Simulation summary

Compound, Symmetry, Method, Remark, top zone-centre optical mode [1/cm]
SnCu2SSe2, "Cmc21, No. 36", PET-OMat-S (machine-learned potential), without LO-TO splitting, 265
AlMn2Mo, "P4/mmm, No. 123", PET-OMat-S (machine-learned potential), without LO-TO splitting, 350
AlZnCa, "Imm2, No. 44", DFT-PBEsol, without LO-TO splitting, 272
AlGa8Ni6, "R-3, No. 148", DFT-PBEsol, without LO-TO splitting, 362
La5RuTe4, I4/m, PET-OMAD-S (machine-learned potential), without LO-TO splitting, 144
AgCoZr4, "P4/mmm, No. 123", DFT-PBEsol, without LO-TO splitting, 220
Ta2Hf2CN3, "P-3m1, No. 164", DFT-PBEsol, without LO-TO splitting, 723
BiGaPd2Ti2, "I-42d, No. 122", PET-OMat-S (machine-learned potential), without LO-TO splitting, 255
CuNiSc, "I4mm, No. 107", DFT-PBEsol, without LO-TO splitting, 266
Ni8Ga2Sb, C2/m, DFT-PBEsol, without LO-TO splitting, 269
Cu4Ag3, "Cm, No. 8", EAM (force field), without LO-TO splitting, 241
SnZnPSb, "Cc, No. 9", PET-OMat-S (machine-learned potential), without LO-TO splitting, 305
W2RuSe4, P-1, DFT-PBEsol, without LO-TO splitting, 307
Al2AuZr, "Cmcm, No. 63", DFT-PBEsol, without LO-TO splitting, 374
Ti2V2O7, "C2/m, No. 12", DFT-PBEsol, without LO-TO splitting, 874
VTi2WO8, "Cmmm, No. 65", DFT-PBEsol, not the ground state; without LO-TO splitting, 738